Q: What does r2SCAN meta-GGA give for LiRhZnSn (#216)?
A: The states at the Fermi level per eV per atom of its element (Rh 4d) is 0.53, the states at the Fermi level per eV per atom of its element (Zn 3d) is 0.011, the states at the Fermi level per eV per atom of its element (Sn 5s) is 0.047 and the states at the Fermi level per eV per atom of its element (Sn 5p) is 0.52.

Q: What does HSE06 hybrid DFT give for KRhPaS3 (#63)?
A: The computed band gap with spin-orbit coupling is 0.00 eV.